Simulation summary

Compound  Space group  Method  Remark  Energy of formation [eV per atom]
MgIn2Se2Te2  P1  GGA-PBEsol  -  -0.57
Zr2HfGa5  I4mm  vdW-DF3-opt1  doubtful: it includes the strain energy of another functional's geometry  -0.51
PbSn5Se6  C2/m  TPSS  doubtful: it includes the strain energy of another functional's geometry  -0.51
ordered MgZn2Sb0.5As1.5  Cm  HSE06  doubtful: it includes the strain energy of another functional's geometry  -0.36
ordered Ga0.5Al1.5NAs  P3m1  vdW-DF-cx  doubtful: it includes the strain energy of another functional's geometry  -0.46
CaIrGaSi  R3m  LDA  doubtful: it includes the strain energy of another functional's geometry  -0.64
Co7Au  Fm-3m  LDA  -  0.15
In2Ga3P3Te3  Pmm2  MACE-MPA-0 (machine-learned potential)  -  -0.34